DFT results

Crystal; Space group; Functional; Remark; Result
scandium tantalum gallium nitride Sc4Ta2Ga3N3; C2/c; r2SCAN meta-GGA; -; "electrons per atom (filled shells, Ga 4p) 2.3; band centre from the Fermi level (filled shells, Ga 4p) -2.62 eV; electrons per atom (filled shells, N 2p) 4.1; band centre from the Fermi level (filled shells, N 2p) -5.26 eV"
iron tungsten nitride Fe3W4N8; C2/m; r2SCAN meta-GGA; -; net magnetic moment 0.26 μB per atom
LiGdTe2; R-3m; r2SCAN+rVV10; -; "electron density of states mass 0.77 m_e; effective density of conduction states at 300 K 1.7e+19 per cm³; distance to the next conduction band of its spin 0.44 eV; hole mass 0.62 m_e; hole density of states mass 1.6 m_e; effective density of valence states at 300 K 5.2e+19 per cm³"
intermetallic RhPdZn6; P4/mmm; r2SCAN meta-GGA; -; "interband ε2 (0.5 eV) 80; interband ε2 (0.75 eV) 29; interband ε2 (1 eV) 18; interband ε2 (1.25 eV) 8.6; interband ε2 (1.5 eV) 6.6; interband ε2 (2 eV) 5.2"
Ba6Bi2NF; Fm-3m; r2SCAN+rVV10; -; "absorption of a small sphere in water (400 to 700 nm) 8.6 μm²/μm³; absorption of a small sphere in water (700 to 1350 nm) 19 μm²/μm³"
intermetallic ScZr12Zn3; P4/mmm; r2SCAN meta-GGA; -; resistivity times mean free path along worst axis 26.4 ×10⁻¹⁶ Ω m²
europium scandium tin oxide Eu2Sc2Sn2O; I4/mmm; r2SCAN meta-GGA; -; formation energy -1.55 eV per atom
calcium magnesium ruthenium germanide CaMgRu2Ge2; P4mm; r2SCAN meta-GGA; -; "mean Bader charge (Ca) 1.36 e; mean Bader charge (Mg) 1.53 e; mean Bader charge (Ru) -0.79 e; mean Bader charge (Ge) -0.66 e"
Pd3SbAs; C2/m; HSE06 hybrid DFT; -; calculated band gap with spin-orbit coupling 0.00 eV
thallium bismuth mercury chloride TlBiHgCl6; P-31c; r2SCAN+rVV10; -; "nearest neighbours (Hg–Cl) 2.68 Å; nearest neighbours (Bi–Cl) 2.72 Å; nearest neighbours (Tl–Cl) 3.15 Å"
C4H16CaCl2N8O4; P2_1/c; r2SCAN+rVV10 shifted to the HSE06 gap; -; "onset of direct absorption at 1 per μm 7.05 eV; calculated onset above band gap 0.17 eV; onset of direct absorption at 10 per μm 7.20 eV; direct absorption at 589 nm 0.00 per μm; efficiency of an ideal solar cell 0.5 μm thick by direct absorption 0.0 %"
CaNi4AsP2; P4/mmm; r2SCAN meta-GGA; -; "quadrupole coupling size (Ni) 11.9 MHz; highest NQR line (Ni) 6.14 MHz; field gradient Vzz (As) 5.22 ×10²¹ V/m²; field gradient's asymmetry (As) 0.00; quadrupole coupling size (As) 39.2 MHz; highest NQR line (As) 19.6 MHz"
cesium rubidium phosphide CsRb4P4; C2/m; r2SCAN+rVV10; -; "hole mass (at 2° from c) 1.0 m_e; hole mass (along b) 1.9 m_e; hole mass (at 2° from the normal to the bc plane) 3.2 m_e"
cesium plutonium tantalum oxide CsPuTaO6; Imma; r2SCAN+U; -; "largest spin moment within a sphere 2.12 μB; best other order less best altermagnet -2.5 meV per magnetic atom"
intermetallic FeNi2Al4; R-3m; r2SCAN meta-GGA; With all its spins parallel, the crystal lies 59 meV per spin above this order in r2SCAN, which is far more than in the model. So its spins don't follow the model, and none of these values can be relied on; Curie Weiss temperature -197 K
intermetallic Mg4Pd2InGa; P-6m2; r2SCAN meta-GGA; -; "field gradient Vzz (In) 24.5 ×10²¹ V/m²; field gradient's asymmetry (In) 0.00; quadrupole coupling size (In) 457 MHz; highest NQR line (In) 76.2 MHz; field gradient Vzz (Ga) 12.9 ×10²¹ V/m²; field gradient's asymmetry (Ga) 0.00"